The (010) surface of RhSn4 (space group Ccce) (11.5 Å film) was studied in r²SCAN, where its density of states within about 0.2 eV of the Fermi level equals 0.430 states/eV per atom.

Within HISS, the (010) surface of LaY$_5$As$_6$ (space group C2/m) (6.2 Å film) is found to have a density of states within about 0.2 eV of the Fermi level of 0.242 states/eV per atom.

Sc$_4$RhGa$_3$ (space group P4/mmm) was studied in optB88-vdW, where its density of states within about 0.2 eV of the Fermi level equals 0.532 states/eV per atom.

Within GGA-PBEsol, the (110) surface of CaY$_8$ (space group I4/mmm) (22.6 Å film) is found to have a density of states within about 0.2 eV of the Fermi level of 1.829 states/eV per atom.

The (100) surface of YScCu (space group P4/nmm) (11.1 Å film) was studied in r²SCAN, where its density of states within about 0.2 eV of the Fermi level equals 1.070 states/eV per atom.

Within r²SCAN, Ti$_3$Cu$_4$Si$_2$ (space group P$\bar{6}$2m) is found to have a density of states within about 0.2 eV of the Fermi level of 0.433 states/eV per atom.

Within r²SCAN, the (100) surface of V$_5$Al$_2$ (space group C2/m) (4.6 Å film) is found to have a density of states within about 0.2 eV of the Fermi level of 1.109 states/eV per atom.

Within HSE, the (001) surface of Pd$_2$B (space group Pnnm) (4.7 Å film) is found to have a density of states within about 0.2 eV of the Fermi level of 0.345 states/eV per atom.